Calculated properties

## initially bare amorphous HfO2, after adsorbing 2.5 HCl per nm², 1.20 nm² cell
r²SCAN+rVV10 results
remark: a rebuilt layer, which a real surface needn't reach; one patch of a glass that a learned potential made
mean atoms-in-molecules (AIM) charge by Bader partitioning for added Cl with Hf coordination number 2: -0.70 e
average Cl–Hf bond length of added Cl bonded to 2 Hf: 2.682 Å

## α-Al2O3(0001) (initially bare) at a coverage of 5.1 HCl/nm², 1.37 nm² surface cell
r²SCAN+rVV10 results
mean atoms-in-molecules (AIM) charge by Bader partitioning for added Cl with Al coordination number 1: -0.82 e
average Cl–Al bond length of added Cl bonded to 1 Al: 2.092 Å

## anatase TiO2(101), initially without adsorbates, modified by swapping 5.2 O per square nanometre for 2 Br apiece, 1.16 nm² surface cell
r²SCAN+rVV10 results
remark: a rebuilt layer, which a real surface needn't reach
mean atoms-in-molecules (AIM) charge by Bader partitioning for added Br with Ti coordination number 1: -0.43 e
average Br–Ti bond length of added Br bonded to 1 Ti: 2.339 Å

## H-covered W(110) at a coverage of 3.5 H atoms/nm², starting from the clean surface, 0.85 nm² surface cell
r²SCAN+rVV10 results
mean atoms-in-molecules (AIM) charge by Bader partitioning for added H with W coordination number 3: -0.50 e
average H–W bond length of added H bonded to 3 W: 1.991 Å

## rearranged form of bare β-Ga2O3(010), after replacing 5.1 O per nm² by S, 1.37 nm² surface cell
r²SCAN+rVV10 results
mean atoms-in-molecules (AIM) charge by Bader partitioning for added S with Ga coordination number 2: -0.88 e
average S–Ga bond length of added S bonded to 2 Ga: 2.216 Å

## monolayer H-terminated Si(110) (one H per top Si atom) after adsorbing 0.8 HF molecules per nm², 1.25 nm² surface cell
r²SCAN+rVV10 results
remark: a rebuilt layer, which a real surface needn't reach
mean atoms-in-molecules (AIM) charge by Bader partitioning for added F with Si coordination number 1: -0.88 e
average F–Si bond length of added F bonded to 1 Si: 1.614 Å

## NiAl(110) surface carrying 8.7 adsorbed hydrogen atoms per nm², with no adsorbates beforehand, 0.92 nm² surface cell
r²SCAN+rVV10 results
mean Bader charge (added H bonded to 1 Al and 2 Ni): -0.46 e
mean H-Ni bond length (added H bonded to 1 Al and 2 Ni): 1.713 Å
mean H-Al bond length (added H bonded to 1 Al and 2 Ni): 1.993 Å

## initially clean InP(110) with 0.7 adsorbed HF molecules per nm², 1.47 nm² surface cell
r²SCAN+rVV10 results
mean atoms-in-molecules (AIM) charge by Bader partitioning for added F with In coordination number 1: -0.75 e
average F–In bond length of added F bonded to 1 In: 1.977 Å

## initially bare Mo(100), after adsorbing 7.6 N per nm², 0.79 nm² cell
r²SCAN+rVV10 results
remark: r2SCAN+rVV10's magnetism here may be an artefact
mean atoms-in-molecules (AIM) charge by Bader partitioning for added N with Mo coordination number 4: -1.44 e
average N–Mo bond length of added N bonded to 4 Mo: 2.118 Å

## initially bare monoclinic ZrO2 (-111) surface after exchanging 6.8 O nm⁻² for 2 Br apiece, 1.33 nm² surface cell
r²SCAN+rVV10 results
remark: a rebuilt layer, which a real surface needn't reach
mean atoms-in-molecules (AIM) charge by Bader partitioning for added Br with Zr coordination number 2: -0.61 e
average Br–Zr bond length of added Br bonded to 2 Zr: 2.747 Å

## initially clean AlN(10-10) with 9.7 adsorbed HBr molecules per nm², 0.93 nm² surface cell
r²SCAN+rVV10 results
remark: a rebuilt layer, which a real surface needn't reach
mean atoms-in-molecules (AIM) charge by Bader partitioning for added Br with Al coordination number 1: -0.78 e
average Br–Al bond length of added Br bonded to 1 Al: 2.276 Å

## Si0.5Ge0.5(100)-(2×1) surface with one H on each dimer atom, after Br has replaced 6.5 H per nm², 1.23 nm² surface cell
r²SCAN+rVV10 results
remark: one random arrangement of the alloy
mean atoms-in-molecules (AIM) charge by Bader partitioning for added Br with Ge coordination number 1: -0.43 e
average Br–Ge bond length of added Br bonded to 1 Ge: 2.314 Å

## InGaZnO4 (amorphous, initially bare) after O → S substitution at 0.9 nm⁻², 1.16 nm² surface cell
r²SCAN+rVV10 results
remark: one patch of a glass that a learned potential made
mean atoms-in-molecules (AIM) charge by Bader partitioning for added S with Zn coordination number 3: -0.86 e
average S–Zn bond length of added S bonded to 3 Zn: 2.251 Å

## β-Si3N4(10-10) with 0.8 HCl/nm² adsorbed on the bare surface, 1.32 nm² surface cell
r²SCAN+rVV10 results
remark: a rebuilt layer, which a real surface needn't reach
mean atoms-in-molecules (AIM) charge by Bader partitioning for added H with N coordination number 1: 0.45 e
average H–N bond length of added H bonded to 1 N: 1.017 Å

## initially clean GaAs(110) with 6.7 adsorbed HF molecules per nm², 1.35 nm² surface cell
r²SCAN+rVV10 results
mean atoms-in-molecules (AIM) charge by Bader partitioning for added H with As coordination number 1: -0.11 e
average H–As bond length of added H bonded to 1 As: 1.500 Å

## initially clean, siloxane-terminated α-quartz SiO2(0001) surface after adsorption of 0.7 HBr molecules per nm², 1.44 nm² surface cell
r²SCAN+rVV10 results
remark: a rebuilt layer, which a real surface needn't reach
mean atoms-in-molecules (AIM) charge by Bader partitioning for added H with O coordination number 1: 0.64 e
average H–O bond length of added H bonded to 1 O: 0.972 Å

## initially clean MgO(100) with 2.8 adsorbed HCl molecules per nm², 1.41 nm² surface cell
r²SCAN+rVV10 results
remark: a rebuilt layer, which a real surface needn't reach
mean atoms-in-molecules (AIM) charge by Bader partitioning for added Cl with Mg coordination number 2: -0.86 e
average Cl–Mg bond length of added Cl bonded to 2 Mg: 2.439 Å

## TaN(100) slab (cubic polymorph), initially bare, with Cl surface coverage of 7.8 atoms per square nanometre, 0.77 nm² surface cell
r²SCAN+rVV10 results
remark: r2SCAN+rVV10's magnetism here may be an artefact; the starting surface has a lower form
mean atoms-in-molecules (AIM) charge by Bader partitioning for added Cl with Ta coordination number 1: -0.54 e
average Cl–Ta bond length of added Cl bonded to 1 Ta: 2.314 Å

## I-covered Al(111) at a coverage of 1.2 I atoms/nm², starting from the clean surface, 0.83 nm² surface cell
r²SCAN+rVV10 results
mean atoms-in-molecules (AIM) charge by Bader partitioning for added I with Al coordination number 2: -0.69 e
average I–Al bond length of added I bonded to 2 Al: 2.901 Å

## I-covered Pt(111) at a coverage of 5.0 I atoms/nm², starting from the clean surface, 0.80 nm² surface cell
r²SCAN+rVV10 results
remark: r2SCAN+rVV10's magnetism here may be an artefact
mean Bader charge on adsorbed I coordinated to 3 Pt at the fcc site: 0.02 e
mean bond length d_I–Pt of an fcc-site I adatom bonded to 3 Pt: 2.725 Å

## w-ZnO(10-10) (wurtzite) following HF adsorption on the clean surface to θ = 4.5 nm⁻², 1.34 nm² surface cell
r²SCAN+rVV10 results
remark: a rebuilt layer, which a real surface needn't reach
mean atoms-in-molecules (AIM) charge by Bader partitioning for added H with O coordination number 1: 0.64 e
average H–O bond length of added H bonded to 1 O: 0.990 Å

## initially bare Ru(0001), after adsorbing 15.9 O per nm², 0.76 nm² cell
r²SCAN+rVV10 results
mean Bader charge (added O bonded to 3 Ru, in an hcp hollow): -0.77 e
mean O-Ru bond length (added O bonded to 3 Ru, in an hcp hollow): 1.963 Å

## GaN(0001) having three Ga–OH and one Ga–H2O per four top-layer Ga atoms, with 2.9 Ga–OH per nm² then converted to Ga–F, 1.05 nm² surface cell
r²SCAN+rVV10 results
remark: the polar slab has an unscreened field; the starting surface has a lower form
mean atoms-in-molecules (AIM) charge by Bader partitioning for added F with Ga coordination number 1: -0.77 e
average F–Ga bond length of added F bonded to 1 Ga: 1.793 Å

## RuAl(110) surface carrying 12.0 adsorbed iodine atoms per nm², with no adsorbates beforehand, 1.00 nm² surface cell
r²SCAN+rVV10 results
remark: a rebuilt layer, which a real surface needn't reach; r2SCAN+rVV10's magnetism here may be an artefact
mean atoms-in-molecules (AIM) charge by Bader partitioning for added I with Ru coordination number 2: -0.23 e
average I–Ru bond length of added I bonded to 2 Ru: 2.720 Å

## O-covered Cu(110) at a coverage of 5.6 O atoms/nm², starting from the clean surface, 0.72 nm² surface cell
r²SCAN+rVV10 results
remark: a rebuilt layer, which a real surface needn't reach
mean atoms-in-molecules (AIM) charge by Bader partitioning for added O with Cu coordination number 4: -1.10 e
average O–Cu bond length of added O bonded to 4 Cu: 1.916 Å

## TiN(100) surface carrying 22.4 adsorbed oxygen atoms per nm², with no adsorbates beforehand, 0.71 nm² surface cell
r²SCAN+rVV10 results
remark: a rebuilt layer, which a real surface needn't reach; the slab may be too thin
average Bader partial charge on added O with 2-fold Ti coordination and at least one bonded Ti more than 0.6 Å above it: -1.07 e
average bond distance r(O–Ti) for added O located more than 0.6 Å below the topmost of its 2 bonded Ti: 1.824 Å